compound; symmetry; case; theory; remark; ¹¹⁹Sn isotropic hyperfine parameter [MHz]; ¹¹⁹Sn dipolar hyperfine coupling T (A∥ = a_iso + 2T) [MHz]
rutile SnO2; P4_2/mnm; Ni_Sn defect, charge +1, spin 1/2, about C2v symmetry, nucleus: Sn with 6 O at 2.05 to 2.09 Å, 3.63 Å from the atom with the most spin, mean of 2 alike; DD-PBE0 on HSE06 geometries; the isotropic part lacks core polarization; 22.0; -0.38